hexagonal CaZnPH (space group P63mc, No. 186), neutral missing H atom (V_H), 32-atom supercell; r²SCAN; mean radial displacement of the defect's first coordination shell (positive outward) -0.059 Å; max. displacement of host atoms 0.059 Å
monoclinic MnCO3 (space group P2/c, No. 13), neutral missing Mn atom (V_Mn), 40-atom supercell; r²SCAN (remark: not the ground state); total spin moment ms of the cell 33 μB; highest spin moment of any atom 4.420 μB
tetragonal Ta3Sn (space group P4/mmm, No. 123), neutral Sn-on-Ta antisite defect (Sn_Ta) (site 2 of 2), in the tantalum-rich limit, using a cell of 32 atoms; r²SCAN; ΔEf 0.97 eV
UBC (space group Cmcm), (100) surface, 7.2 Å film; SG4; density of electronic states g(E) within roughly 0.2 eV on either side of the Fermi level 1.439 states/eV per atom
orthorhombic Sr2Au4ZnSi3 (space group C222, No. 21), Sn on the Si site (Sn_Si) (5-fold site), on 1 of 9 sublattice sites; SOGGA11 (remark: doubtful: it includes the strain energy of another functional's geometry); substitutional energy -0.49 eV
orthorhombic Rb2P3 (space group Fmmm, No. 69), neutral native Rb interstitial (Rb_i), 30-atom supercell; r²SCAN; max. displacement of host atoms 0.975 Å
tetragonal Ti2TaRh3 (space group P4/mmm, No. 123); MACE-MPA-0 (machine-learned potential); wavenumber of the lowest-lying optical phonon at the Brillouin zone centre (negative if imaginary) 60.33 cm^-1
orthorhombic InAl5P6 (space group C222, No. 21), neutral missing P atom (V_P) (next to 3 Al and 1 In), 24-atom supercell, referenced to the pure elements; PBEsol; ΔEf 3.48 eV